DFT-r2SCAN predicts that Ni₄LaB in P6/mmm, hexagonal has a mean Bader charge on lanthanum atoms of 1.40 e, a mean Bader charge on nickel atoms of -0.26 e and a mean Bader charge on boron atoms of -0.35 e.

r²SCAN+rVV10 predicts that C₁₄H₄S₁₂ in P1̄, triclinic has a 45 component of the elastic stiffness tensor in Voigt notation of 0.0 GPa, a 46 component of the elastic stiffness tensor in Voigt notation of -5.1 GPa and a 56 component of the elastic stiffness tensor in Voigt notation of 0.3 GPa.

r²SCAN+rVV10 predicts that InYbRbTe₃ in Cmcm, orthorhombic has a cell volume per atom of 36.4 Å^3/atom.

DFT-r2SCAN gives Ni₂NdP₂ in I4/mmm, tetragonal a CIELAB lightness L* of 74, a redness (a*) of -1, a b* of 6 and a chroma (C*ab) of 7.

DFT-r2SCAN predicts that In₃Au₃AgPd₂ in P6̄2m, hexagonal has a crystal density of 12.8 g cm⁻³.

DFT-HSE06 gives CaV4O10 in Pmm2 a theoretical direct band gap of 1.70 eV.

DFT-r2SCAN predicts that FeMnCrSb in F4̄3m, cubic has an Im ε_inter at ħω = 0.5 eV of 21, an Im ε_inter at ħω = 0.75 eV of 13, an Im ε_inter at ħω = 1 eV of 11, an Im ε_inter at ħω = 1.25 eV of 19, an Im ε_inter at ħω = 1.5 eV of 28 and an Im ε_inter at ħω = 2 eV of 19.

DFT-r2SCAN predicts that SrNb2O6 in P21/c has a 46 component of the elastic stiffness tensor in Voigt notation of -5.4 GPa.

DFT-r2SCAN gives Zr3Ir2Sn3 in P-62m an unscreened free-electron (Drude) plasma energy of 3.59 eV, a lowest bare plasma energy over all polarisations of 3.52 eV, a lowest volume plasmon energy Ep of 15.55 eV, an opaque-surface solar absorptance α_sol of 41 %, a T_vis of a 10 nm film of 20 % and a hyperbolic window width of 0.00 eV.

DFT-r2SCAN gives Y2Ni4IrGa3 in P-4m2 a plasma energy of 3.66 eV, an rms electron group velocity at EF of 3.18 ×10⁵ m/s, an electrical resistivity times electron MFP of 12.8 ×10⁻¹⁶ Ω m², a smallest intraband plasma frequency of 2.33 eV, a ħω_p (max) of 4.17 eV and a product of resistivity and electron mean free path along the most favourable axis of 10.2 ×10⁻¹⁶ Ω m².

DFT-r2SCAN predicts that YSc2Sn in P4/mmm has an yttrium site moment of 0.43 μB, a scandium site moment of 0.71 μB and a tin site moment of -0.07 μB.

r²SCAN+rVV10 gives Sr3ThS7 in Imm2 a formation enthalpy of -1.99 eV/atom.